{"compound": "Ba2SrTi3O9", "space_group": "Cmmm", "method": "GGA-PBE", "cell volume per atom [Å3/atom]": 12.8}
{"compound": "ZnCdO2", "space_group": "Cm", "system": "+2% isotropic strain within the (010) plane", "method": "GGA-PBE", "cell volume per atom [Å3/atom]": 14.7}
{"compound": "InGaN2", "space_group": "P-4m2", "system": "uniaxial strain ∥ [100]: +2%", "method": "GFN1-xTB (tight binding)", "cell volume per atom [Å3/atom]": 14.9}
{"compound": "MgZnGe2O6", "space_group": "R3", "system": "+2% isotropic strain within the (0001) plane", "method": "MACE-MPA-0 (machine-learned potential)", "cell volume per atom [Å3/atom]": 10.5}
{"compound": "half-Heusler TaFeSb", "method": "GGA-PBEsol", "cell volume per atom [Å3/atom]": 17.0}
{"compound": "Sc4CdAs4S", "space_group": "R3m", "method": "PET-OMat-S+D3(BJ) (machine-learned potential)", "cell volume per atom [Å3/atom]": 27.2}
{"compound": "Hf3ZrO8", "space_group": "I-42m", "method": "MACE-MPA-0 (machine-learned potential)", "cell volume per atom [Å3/atom]": 11.4}
{"compound": "cubic Rb2SiF6", "space_group": "Fm-3m", "method": "r²SCAN", "cell volume per atom [Å3/atom]": 16.5}